Calculated properties

formula  space group  functional  remark  heat of formation [eV per atom]
Ag5SF4  I4/m  PBEsol  -  -0.76
Ga$_{2}$PSb  Cm  r2SCAN  -  -0.32
Sc6Ga2N  Fm-3m  PBEsol  -  -0.83
Br$_{6}$Cs$_{2}$Th  Fm-3m  BEEF-vdW  -  -2.10
Pu4S3OF4  I-42m  BEEF-vdW  doubtful: it includes the strain energy of another functional's geometry  -2.75
GePtRh  F-43m  PET-OMat-S (machine-learned potential)  -  -0.46
PbSSeSn  R-3m  rSCAN  doubtful: it includes the strain energy of another functional's geometry  -0.54
Au$_{3}$La$_{2}$Pd$_{2}$  C2/m  PET-OMAD-S (machine-learned potential)  -  -0.76
AuCuPd$_{6}$V  Cm  PBEsol  -  -0.15
AlC$_{3}$Hf$_{2}$Ta$_{2}$  P6$_{3}$/mmc  PET-OMAD-S (machine-learned potential)  -  -0.80
AsBe$_{2}$GeP$_{3}$Si  P1  MACE-MPA-0+D3(BJ) (machine-learned potential)  -  -0.29
AgAl$_{10}$Cu$_{2}$Pt$_{3}$  Amm2  PBEsol  -  -0.35
RuFeP2  Pmc21  SevenNet-0 (machine-learned potential)  doubtful: it relaxed to a cell whose proportions differ from the given one's by over 8%  -0.61
V4Au2CN  P-3m1  PET-OMat-S (machine-learned potential)  -  -0.56
Rb6Tl3As2P  C2  r2SCAN  -  -0.38
Fr$_{2}$I$_{6}$Th  P-3m1  r2SCAN  -  -1.80
MoReS$_{8}$Sn$_{2}$  P-6m2  HSE06+D3(BJ)  -  -0.43
Hf$_{2}$ScZn$_{9}$  C2/m  SevenNet-0 (machine-learned potential)  -  -0.25
LaGaTeS  Pm  PBEsol  -  -1.24
AsMo$_{3}$P$_{2}$  R32  PBEsol  -  -0.58
ZrTiN  C2/m  PET-OMat-S (machine-learned potential)  -  -1.27
Bi$_{2}$NiO$_{6}$  P4$_{2}$/mnm  LDA  doubtful: it includes the strain energy of another functional's geometry  -1.00
MgTl2ZnF6  P4/mmm  LDA  -  -2.59
Au4C6Se3S3  P1  PBEsol  -  0.19